C₇H₅NS₅ [P-1] (uniaxially strained by -1.5% along [100]) was studied in HSE06+D3(BJ), where its calculated smallest direct gap equals 1.992 eV.